First-principles data

According to TASK, complex of one oxygen vacancy and 2 hydrogen atoms near the a-HfO$_{2}$/a-In$_{2}$O$_{3}$ interface (5.4 Å into the amorphous HfO2 from interface 1) (remark: one site in one model; a metastable level in HSE06; the same calculation in HSE06 missed its lab check) has a transition level above valence band of amorphous In2O3 (+1/0) of 0.84 eV.